DFT results

## Si:HfO2 in the antipolar Pbca phase, 6.25 cation% Si, -2% biaxial strain relative to the polar phase's (111) plane, lowest-energy orientation for this phase, one Hf30Si2O64 SQS cell
DFT-LDA results
remark: not checked against measurements
energy relative to the polar Pca21 film: -7.0 meV per formula unit

## t-ZrO2:Al (P42/nmc) with 6.25% Al on the cation sublattice and 1.56% charge-compensating V_O on the O sublattice, +2% biaxial strain relative to the polar phase's (111) plane, lowest-energy orientation for this phase, one Zr30Al2O63 SQS cell
DFT-LDA results
remark: the same calculation in r2SCAN+rVV10 missed its lab check; the polar phase is strongly distorted; the tetragonal cell is distorted, and is tetragonal only on average
energy relative to the polar Pca21 film: -3.6 meV per formula unit